Crystal	Space group	System	Theory	Computed widest gap near the Fermi level [eV]	Computed gap between filled and empty levels [eV]
monoclinic ordered Mg₀.₁₂₅Zn₀.₈₇₅O	Cm	neutral O vacancy defect (Vac_O) (site 8 of 8), 32-atom supercell	HSE06	2.483	2.483
AlAsSiS	-	Ga dopant on an Al site (Ga_Al) in a sheet, 1-in-12 replacement	HSE06	2.506	2.506